r2SCAN+U gives the (0 0 1) surface plane of BiNiO5As [#2] (top layer half a plane of BiO, then half a plane of BiO and O) a local moment on the nickel atoms nearest the surface of 1.68 μB.